Within PBEsol, CoAg (space group R-3m) (at 3 GPa) is found to have a computed bandgap energy of 0.00 eV.
trigonal Ga₃AlN₄ (space group #156) was studied in HSE06@PBE, where its computed bandgap energy equals 3.66 eV. Experimentally, Al0.25Ga0.75N (alloy) has an optical gap of 4.2 eV (film, nanostructure, 10 K, approximate absorption edge, waveguide layer in GaN quantum dot heterostructure, photoluminescence excitation).